{"formula": "B-Ta2O5", "sg": "C2/c", "case": "B on Ta's site", "xc": "r²SCAN with HSE06 band edges", "number of unpaired electrons in the +4 charge state": 0.00, "number of unpaired electrons in the +3 charge state": 1, "number of unpaired electrons in the +2 charge state": 0.00, "number of unpaired electrons in the +1 charge state": 1, "number of unpaired electrons in the 0 charge state": 0.00, "number of unpaired electrons in the -2 charge state": 0.00}